InGaZnO<sub>4</sub> (IGZO) (P2/m, no. 10), Cr-on-Ga substitution (CrGa), Ga and Zn ordered in rows, charge +1, spin 1, about Cs symmetry, nucleus: Zn with 4 O at 1.96 to 2.01 Å, 3.23 Å from the atom with the most spin, mean of 2 alike | r2SCAN on HSE06 geometries | quadrupole coupling constant of ⁶⁷Zn: -7.25 MHz | local spin population from Voronoi analysis: 0.003 electrons